According to DFT (r2SCAN), WFeIr2 [Pmmm, orthorhombic] has a W 5d partial density of states at the Fermi level per eV per W atom of 0.50, a Fe 3d partial density of states at the Fermi level per eV per Fe atom of 0.72 and an Ir 5d partial density of states at the Fermi level per eV per Ir atom of 0.43. At the DFT (r2SCAN) level, Ta2WFe [P4/mmm, tetragonal] shows a Ta 5d partial density of states at the Fermi level per eV per Ta atom of 0.48, a W 5d partial density of states at the Fermi level per eV per W atom of 0.55 and a Fe 3d partial density of states at the Fermi level per eV per Fe atom of 0.56. According to DFT (r2SCAN), SrPt5Al2 [Immm, orthorhombic] has a Sr 4d partial density of states at the Fermi level per eV per Sr atom of 0.18, a Pt 5d partial density of states at the Fermi level per eV per Pt atom of 0.24 and an Al 3p partial density of states at the Fermi level per eV per Al atom of 0.22. According to DFT (r2SCAN), ScSi2 (scandium disilicide) [I41/amd, tetragonal] has a Sc 3d partial density of states at the Fermi level per eV per Sc atom of 0.59 and a Si 3p partial density of states at the Fermi level per eV per Si atom of 0.26. According to DFT (r2SCAN), TaNbVMo [Imm2, orthorhombic] has a Ta 5d partial density of states at the Fermi level per eV per Ta atom of 0.66, a Nb 4d partial density of states at the Fermi level per eV per Nb atom of 0.86, a V 3d partial density of states at the Fermi level per eV per V atom of 1.26 and a Mo 4d partial density of states at the Fermi level per eV per Mo atom of 0.52. According to DFT (r2SCAN), Ni3Rh2Te8 [C2/m] has a Ni 3d partial density of states at the Fermi level per eV per Ni atom of 0.60, a Rh 4d partial density of states at the Fermi level per eV per Rh atom of 0.55, a Te 5s partial density of states at the Fermi level per eV per Te atom of 0.042 and a Te 5p partial density of states at the Fermi level per eV per Te atom of 0.43. According to DFT (r2SCAN), Mg2PdGa6 [C2/m, monoclinic] has a Pd 4d partial density of states at the Fermi level per eV per Pd atom of 0.18, a Ga 4s partial density of states at the Fermi level per eV per Ga atom of 0.094 and a Ga 4p partial density of states at the Fermi level per eV per Ga atom of 0.26. According to DFT (r2SCAN), CaYSi3 [Cmcm, orthorhombic] has a Ca 3d partial density of states at the Fermi level per eV per Ca atom of 0.58, an Y 4d partial density of states at the Fermi level per eV per Y atom of 0.61 and a Si 3p partial density of states at the Fermi level per eV per Si atom of 0.33. At the DFT (r2SCAN) level, Sr4Ni3C5 [C2/m] shows a Sr 4d partial density of states at the Fermi level per eV per Sr atom of 0.22, a Ni 3d partial density of states at the Fermi level per eV per Ni atom of 0.24 and a C 2p partial density of states at the Fermi level per eV per C atom of 0.11. At the DFT (r2SCAN) level, ScZn2Al2 [I4/mmm, tetragonal] shows a Sc 3d partial density of states at the Fermi level per eV per Sc atom of 0.74, a Zn 3d partial density of states at the Fermi level per eV per Zn atom of 0.011 and an Al 3p partial density of states at the Fermi level per eV per Al atom of 0.13. At the DFT (r2SCAN) level, Nb5Rh6Cu [Immm, orthorhombic] shows a Nb 4d partial density of states at the Fermi level per eV per Nb atom of 0.80, a Rh 4d partial density of states at the Fermi level per eV per Rh atom of 0.44 and a Cu 3d partial density of states at the Fermi level per eV per Cu atom of 0.22. According to DFT (r2SCAN), FeCo [Cmmm, orthorhombic] has a Fe 3d partial density of states at the Fermi level per eV per Fe atom of 0.37 and a Co 3d partial density of states at the Fermi level per eV per Co atom of 0.41.